Calculated properties

According to r2SCAN, the 11 O atoms (those within 4 Å of the defect) at interstitial H (charge -1; as H on metal; nearest metals In at 1.9 Å, In at 2.0 Å, In at 3.6 Å, In at 3.7 Å and In at 3.7 Å) in InGaZnO$_{4}$ in a low-density amorphous state at 5.53 g/cm³ (remark: not checked against measurements; a learned potential made the glass; usually not the lowest form at this charge; without the cell's charged background, about 0.2 eV higher per unit of positive charge) has a mean initial-state O 1s binding-energy shift (relative to the same atoms without the defect) of -0.17 eV.